First-principles data

[r²SCAN with HSE06 band edges + a polaron self-interaction correction] 3C-SiC (space group F-43m), Sc dopant on a Si site (remark: this method missed its lab check on levels): ZPL energy for electron capture by the 0 charge state = 1.54 eV, relaxation energy E_rel (electron capture, initial charge 0) = 0.38 eV, mean phonon energy of the q → q − 1 electron-capture transition with q = 0 = 78 meV, lower-bound Huang-Rhys factor for capture of an electron by the defect with charge 0 = 4.9, classical activation energy for non-radiative electron capture by a centre of charge 0 = 0.89 eV, luminescence band width at 300 K for capture of an electron by the defect with charge 0 = 0.42 eV
[r²SCAN+rVV10 with HSE06 band edges] h-BN (space group P63/mmc), Pd interstitial (remark: a lower state may be missing): ZPL energy for electron capture by the +1 charge state = 3.98 eV, relaxation energy E_rel (electron capture, initial charge +1) = 0.52 eV, mean phonon energy of the q → q − 1 electron-capture transition with q = +1 = 95 meV, classical activation energy for non-radiative electron capture by a centre of charge +1 = 5.83 eV, luminescence band width at 300 K for capture of an electron by the defect with charge +1 = 0.54 eV
[DD-RSH-CAM] cubic AlP, Cr interstitial (remark: a lower state may be missing; this method missed its lab check on levels): ZPL energy for electron capture by the +2 charge state = 2.11 eV, relaxation energy E_rel (electron capture, initial charge +2) = 0.23 eV, mean phonon energy of the q → q − 1 electron-capture transition with q = +2 = 48 meV, lower-bound Huang-Rhys factor for capture of an electron by the defect with charge +2 = 4.8, classical activation energy for non-radiative electron capture by a centre of charge +2 = 3.78 eV, photoluminescence peak energy for radiative recombination of a conduction-band electron with the defect in charge state +2 = 1.88 eV